Computed values

At the rVV10 level, a sheet of Nb2Se3 [P3m1] (1 layer) shows a cleavage energy Ecl of 0.50 J/m2.